Simulation summary

Q: What does LAK with a full core hole on r2SCAN geometries give for an O atom (of a hydroxyl; neighbours Ga at 1.90 Å (which has 4 O), In at 2.17 Å (5 O); H at 0.981 Å; 0.98 Å from the defect) at interstitial H (charge +1; as a hydroxyl; nearest metals Ga at 2.5 Å, Ga at 2.6 Å, In at 2.6 Å, Ga at 2.9 Å and Zn at 3.1 Å) in InGaZnO4 with an amorphous structure (spectrum broadened by 1 eV, photon energies calibrated using the experimental ZnO peak) (remark: such values missed their lab check; a learned potential made the glass)?
A: The onset of the O K-edge absorption (where the cross-section reaches 0.25 Mb) is 533.91 eV, the centroid of the O K-edge absorption (over 528 to 548 eV) is 539.23 eV and the peak energy of the O K-edge absorption (the only peak) is 537.0 eV.